At the DFT-PBEsol level, Mn3Co3Sn2 (space group P-4m2) (-0.8% biaxial strain in the (001) plane) shows a density of states within about 0.2 eV of the Fermi energy of 1.099 states/eV per atom, a degree of spin polarisation around EF of -52.22 %, a maximum local spin moment of 2.977 μB, an E(ε) − E(0) of 1.143 meV/atom and an avg. in-plane stress (+ = tension) of -1.585 GPa.
According to LDA (VWN), AgZn (space group Fd-3m) has a density of states within about 0.2 eV of the Fermi energy of 0.245 states/eV per atom and a mean carrier speed at the Fermi energy of 14.21 10⁵ m/s.
According to rev-vdW-DF2, TiNbRuAl (space group F-43m) has a density of states within about 0.2 eV of the Fermi energy of 1.336 states/eV per atom and a mean carrier speed at the Fermi energy of 2.450 10⁵ m/s.
At the r²SCAN+D3(BJ) level, MoReSe4 (space group P-6m2) (at 6 GPa) shows a density of states within about 0.2 eV of the Fermi energy of 0.516 states/eV per atom.
At the DFT-PBE level, LuCuSn (space group P63mc) (+0.8% biaxial strain in the (10-10) plane) shows a density of states within about 0.2 eV of the Fermi energy of 0.151 states/eV per atom.
According to PW91, HfSSe (space group R3m) (on the lattice of MoSSe) has a density of states within about 0.2 eV of the Fermi energy of 0.614 states/eV per atom and a mean carrier speed at the Fermi energy of 3.053 10⁵ m/s.
At the DFT-r2SCAN level, BaO6Ru2Sr (space group Imm2) (+2% biaxial strain in the (001) plane) shows a density of states within about 0.2 eV of the Fermi energy of 0.224 states/eV per atom, a degree of spin polarisation around EF of -91.44 % and a maximum local spin moment of 1.091 μB.
According to DFT-PBEsol, CaCuO2 (space group P4/mmm) has a density of states within about 0.2 eV of the Fermi energy of 0.172 states/eV per atom and a mean carrier speed at the Fermi energy of 6.745 10⁵ m/s.
According to DFT-PBE, BGaSb2 (space group P-6m2) has a density of states within about 0.2 eV of the Fermi energy of 0.436 states/eV per atom and a mean carrier speed at the Fermi energy of 8.253 10⁵ m/s.
At the DFT-r2SCAN level, Li2Pt (space group P6_3/mmc) shows a density of states within about 0.2 eV of the Fermi energy of 0.123 states/eV per atom.
According to PBE+D4, monoclinic BaBiO3 (space group C2/m) (+3.38% shear strain between [100] and [010]) has a density of states within about 0.2 eV of the Fermi energy of 0.043 states/eV per atom, an E(ε) − E(0) of 2.117 meV/atom and a τ_shear of 1.039 GPa.
At the DFT-PBE level, Zr2S2SeTe (space group P3m1) shows a density of states within about 0.2 eV of the Fermi energy of 0.245 states/eV per atom.
According to PBE+D3(BJ), BiSbTe3 (space group Cm) (remark: doubtful) has a density of states within about 0.2 eV of the Fermi energy of 0.047 states/eV per atom.
At the DFT (LDA) level, S4VW (space group P-6m2) shows a density of states within about 0.2 eV of the Fermi energy of 0.484 states/eV per atom, a degree of spin polarisation around EF of -12.20 % and a maximum local spin moment of 0.205 μB.
At the DFT-PBEsol level, AlBi2O6Ru (space group P4/mmm) shows a density of states within about 0.2 eV of the Fermi energy of 0.359 states/eV per atom.
At the PBEsol+SOC level, hcp Ru (space group P63/mmc) shows a density of states within about 0.2 eV of the Fermi energy of 0.818 states/eV per atom and a mean carrier speed at the Fermi energy of 6.610 10⁵ m/s.
At the SCAN level, Pt (space group Fm-3m) (at 3 GPa) shows a density of states within about 0.2 eV of the Fermi energy of 1.575 states/eV per atom and a mean carrier speed at the Fermi energy of 4.720 10⁵ m/s.
According to DFT-PBEsol, MoNbS4 (space group P-6m2) has a density of states within about 0.2 eV of the Fermi energy of 0.429 states/eV per atom.
According to SCAN, Al2Ba3Hf3 (space group P-4m2) (at 6 GPa) has a density of states within about 0.2 eV of the Fermi energy of 1.091 states/eV per atom.
According to WC, a sheet of ZrTe2 (on the lattice of TiTe2) has a density of states within about 0.2 eV of the Fermi energy of 0.486 states/eV per atom.
According to AM05, Ta2Nb3N5 (space group C2/m) (at 2 GPa) has a density of states within about 0.2 eV of the Fermi energy of 0.390 states/eV per atom.
At the DFT-PBEsol level, Ba2FeSnO6 (space group P4/mmm) (remark: doubtful) shows a density of states within about 0.2 eV of the Fermi energy of 0.103 states/eV per atom and a degree of spin polarisation around EF of 4.45 %.
According to DFT-PBEsol, RuCoSi2 (space group P21) has a density of states within about 0.2 eV of the Fermi energy of 0.588 states/eV per atom, a degree of spin polarisation around EF of -12.88 % and a maximum local spin moment of 0.587 μB.
According to rSCAN, Se4Sn3Te2 (space group P-3m1) has a density of states within about 0.2 eV of the Fermi energy of 0.207 states/eV per atom.
According to DFT-PBEsol, FeMnPd6 (space group Fm-3m) (on the lattice of MnFeNi6) has a density of states within about 0.2 eV of the Fermi energy of 0.857 states/eV per atom and a maximum local spin moment of 3.205 μB.
At the LAK level, GeSiTiZr (space group Pmm2) shows a density of states within about 0.2 eV of the Fermi energy of 0.356 states/eV per atom.
According to TPSS, SnRuAs2 (space group R3m) (at 1 GPa) has a density of states within about 0.2 eV of the Fermi energy of 0.605 states/eV per atom and a mean carrier speed at the Fermi energy of 4.702 10⁵ m/s.
At the WC level, BNbSi2 (space group R3m) (+3% biaxial strain in the (0001) plane, other dimensions held) shows a density of states within about 0.2 eV of the Fermi energy of 0.448 states/eV per atom and a mean carrier speed at the Fermi energy of 5.095 10⁵ m/s.
At the DFT-r2SCAN level, Ir2Ti3W3 (space group Pmm2) (+2.4% biaxial strain in the (001) plane) shows a density of states within about 0.2 eV of the Fermi energy of 0.614 states/eV per atom, an E(ε) − E(0) of 28.06 meV/atom and an avg. in-plane stress (+ = tension) of 11.81 GPa.
According to DFT-PBEsol, Al2Au (space group I4/mcm) (+1.5% biaxial strain in the (110) plane) has a density of states within about 0.2 eV of the Fermi energy of 0.364 states/eV per atom, an E(ε) − E(0) of 2.887 meV/atom and an avg. in-plane stress (+ = tension) of 1.244 GPa.
At the DFT-PBEsol level, N3Nb2Ta (space group Immm) shows a density of states within about 0.2 eV of the Fermi energy of 0.463 states/eV per atom.
According to DFT (LDA), BGe2Nb (space group P3m1) (on the lattice of VBGe2) has a density of states within about 0.2 eV of the Fermi energy of 0.063 states/eV per atom.